Computed values

crystal; space group; case; functional; remark; result
Na₂CdPb; F-43m; -; r²SCAN+rVV10; -; electronic density of states near the Fermi level (within about 0.2 eV) 0.118 states/eV per atom
CeFeGe3; I4mm; at 7.5 GPa; PET-OMat-S (machine-learned potential); without LO-TO splitting; maximum zone-center phonon frequency (no LO-TO splitting) 346 cm^-1
α-NSe; -; -; HSE12s; -; calculated energy band gap 2.75 eV
TaNbSi3C5; P3m1; at 1.5 GPa; DFT (r2SCAN); -; "a 3.178 Å; c lattice constant 13.53 Å; theoretical density 5.865 g cm⁻³; mean nearest-neighbor separation 1.935 Å; shortest center-to-vertex distance in the Ta coordination polyhedron 2.022 Å; longest Ta bond length in the first coordination shell 2.144 Å"